Simulation summary

Q: What does DFT-PBEsol give for Zr2WTa3 (R-3m)?
A: The ab-plane ρ × λ is 8.348 10⁻¹⁶ Ω m², the c-axis resistivity–mean free path product is 8.336 10⁻¹⁶ Ω m², the Voigt-Reuss-Hill Poisson ratio ν_VRH is 0.377, the longitudinal wave speed c_L in a polycrystal is 4.285 km s⁻¹, the v_t (polycrystal) is 1.907 km s⁻¹ and the Θ_D (elastic) is 238.9 K.

Task: estimate the DFT-r2SCAN result for tetragonal MoRu3 (I4/mmm).
Answer: ab-plane ρ × λ 6.080 10⁻¹⁶ Ω m² and c-axis resistivity–mean free path product 5.632 10⁻¹⁶ Ω m²

Task: estimate the DFT-r2SCAN result for tetragonal Ti2ZrZn (P4mm).
Answer: ab-plane ρ × λ 9.775 10⁻¹⁶ Ω m² and c-axis resistivity–mean free path product 15.83 10⁻¹⁶ Ω m²

Task: estimate the DFT-r2SCAN result for tetragonal Pt2CuAl (I4/mmm).
Answer: ab-plane ρ × λ 14.20 10⁻¹⁶ Ω m² and c-axis resistivity–mean free path product 7.534 10⁻¹⁶ Ω m²

Q: What does DFT-PBEsol give for tetragonal InGaAsSb (P4mm) (under biaxial strain of +0.75% in the (001) plane)?
A: The ab-plane ρ × λ is 10.93 10⁻¹⁶ Ω m², the c-axis resistivity–mean free path product is 49.63 10⁻¹⁶ Ω m², the energy difference ΔE with respect to the unstrained lattice is 0.745 meV/atom and the avg. in-plane stress (+ = tension) is 0.675 GPa.

Q: What does DFT-PBEsol give for Y2Ru3Cu (R-3m)?
A: The ab-plane ρ × λ is 9.705 10⁻¹⁶ Ω m², the c-axis resistivity–mean free path product is 19.21 10⁻¹⁶ Ω m², the Voigt-Reuss-Hill Poisson ratio ν_VRH is 0.369, the longitudinal wave speed c_L in a polycrystal is 5.042 km s⁻¹, the v_t (polycrystal) is 2.299 km s⁻¹ and the Θ_D (elastic) is 300.9 K.

Task: estimate the DFT-r2SCAN result for hexagonal ordered ScTe0.5Se0.5 (P-6m2) (+4.5% [0001] uniaxial strain, lateral dimensions fixed).
Answer: ab-plane ρ × λ 24.29 10⁻¹⁶ Ω m², c-axis resistivity–mean free path product 17.64 10⁻¹⁶ Ω m², energy difference ΔE with respect to the unstrained lattice 18.92 meV/atom and longitudinal stress in uniaxial tension (+) or compression (−) 5.561 GPa

Task: estimate the DFT-PBEsol result for Sc2ZrGaC (P4/mmm).
Answer: ab-plane ρ × λ 23.82 10⁻¹⁶ Ω m², c-axis resistivity–mean free path product 16.16 10⁻¹⁶ Ω m², Voigt-Reuss-Hill Poisson ratio ν_VRH 0.190, longitudinal wave speed c_L in a polycrystal 7.026 km s⁻¹, v_t (polycrystal) 4.346 km s⁻¹ and Θ_D (elastic) 550.5 K

Task: estimate the DFT-PBEsol result for Hf4AgGa (I422).
Answer: ab-plane ρ × λ 24.82 10⁻¹⁶ Ω m², c-axis resistivity–mean free path product 14.77 10⁻¹⁶ Ω m², Voigt-Reuss-Hill Poisson ratio ν_VRH 0.369, longitudinal wave speed c_L in a polycrystal 3.710 km s⁻¹, v_t (polycrystal) 1.690 km s⁻¹ and Θ_D (elastic) 210.6 K

Q: What does DFT-PBEsol give for NiCo2Si2 (P3m1)?
A: The ab-plane ρ × λ is 8.405 10⁻¹⁶ Ω m², the c-axis resistivity–mean free path product is 16.81 10⁻¹⁶ Ω m², the Voigt-Reuss-Hill Poisson ratio ν_VRH is 0.322, the longitudinal wave speed c_L in a polycrystal is 7.037 km s⁻¹, the v_t (polycrystal) is 3.604 km s⁻¹ and the Θ_D (elastic) is 532.2 K.

Task: estimate the DFT-PBEsol result for hexagonal Ca3Al (P-6m2).
Answer: ab-plane ρ × λ 13.76 10⁻¹⁶ Ω m² and c-axis resistivity–mean free path product 24.19 10⁻¹⁶ Ω m²

Q: What does DFT-r2SCAN give for tetragonal HfAuAg (I4mm)?
A: The ab-plane ρ × λ is 24.43 10⁻¹⁶ Ω m² and the c-axis resistivity–mean free path product is 44.15 10⁻¹⁶ Ω m².

Q: What does DFT-r2SCAN give for tetragonal Hf2Te (I4/mmm)?
A: The ab-plane ρ × λ is 12.97 10⁻¹⁶ Ω m² and the c-axis resistivity–mean free path product is 11.35 10⁻¹⁶ Ω m².

Q: What does DFT-PBEsol give for Ru2GeAl (P4/mmm) (on the lattice of Ru2GeSn)?
A: The ab-plane ρ × λ is 8.438 10⁻¹⁶ Ω m² and the c-axis resistivity–mean free path product is 9.801 10⁻¹⁶ Ω m².

Task: estimate the DFT-r2SCAN result for rhombohedral LaZnAsN (R3m).
Answer: ab-plane ρ × λ 15.87 10⁻¹⁶ Ω m² and c-axis resistivity–mean free path product 21.50 10⁻¹⁶ Ω m²

Q: What does DFT-r2SCAN give for rhombohedral SrAg2Au (R3m)?
A: The ab-plane ρ × λ is 15.22 10⁻¹⁶ Ω m² and the c-axis resistivity–mean free path product is 28.45 10⁻¹⁶ Ω m².

Q: What does vdW-DF2 give for TiZn2Si (P4/mmm)?
A: The ab-plane ρ × λ is 13.32 10⁻¹⁶ Ω m² and the c-axis resistivity–mean free path product is 17.63 10⁻¹⁶ Ω m².

Q: What does DFT-r2SCAN give for rhombohedral Cu2SnSb (R-3m) (remark: doubtful: it relaxed to a cell whose proportions differ from the given one's by over 8%)?
A: The ab-plane ρ × λ is 7.589 10⁻¹⁶ Ω m² and the c-axis resistivity–mean free path product is 7.905 10⁻¹⁶ Ω m².

Q: What does DFT-PBEsol give for tetragonal ZrHfAg (P4/nmm)?
A: The ab-plane ρ × λ is 9.835 10⁻¹⁶ Ω m², the c-axis resistivity–mean free path product is 21.16 10⁻¹⁶ Ω m², the Voigt-Reuss-Hill Poisson ratio ν_VRH is 0.323, the longitudinal wave speed c_L in a polycrystal is 4.018 km s⁻¹, the v_t (polycrystal) is 2.055 km s⁻¹ and the Θ_D (elastic) is 252.2 K.

Q: What does DFT-r2SCAN give for tetragonal Ta2RhRu (P4/mmm) (lattice fixed to that of Ta2RhCo)?
A: The ab-plane ρ × λ is 5.362 10⁻¹⁶ Ω m² and the c-axis resistivity–mean free path product is 8.391 10⁻¹⁶ Ω m².

Task: estimate the DFT-r2SCAN result for BaCuSn2 (R-3m).
Answer: ab-plane ρ × λ 21.88 10⁻¹⁶ Ω m² and c-axis resistivity–mean free path product 32.40 10⁻¹⁶ Ω m²

Task: estimate the DFT-PBEsol result for tetragonal CdVPd2 (P4/mmm) (lattice fixed to that of MgVPd2).
Answer: ab-plane ρ × λ 8.929 10⁻¹⁶ Ω m² and c-axis resistivity–mean free path product 10.01 10⁻¹⁶ Ω m²

Q: What does DFT-PBEsol give for tetragonal MgScTi (P4/nmm)?
A: The ab-plane ρ × λ is 11.04 10⁻¹⁶ Ω m², the c-axis resistivity–mean free path product is 38.10 10⁻¹⁶ Ω m², the Voigt-Reuss-Hill Poisson ratio ν_VRH is 0.272, the longitudinal wave speed c_L in a polycrystal is 5.763 km s⁻¹, the v_t (polycrystal) is 3.228 km s⁻¹ and the Θ_D (elastic) is 391.0 K.

Task: estimate the DFT-PBEsol result for tetragonal TiPt2Ni (I-4m2).
Answer: ab-plane ρ × λ 17.74 10⁻¹⁶ Ω m² and c-axis resistivity–mean free path product 12.78 10⁻¹⁶ Ω m²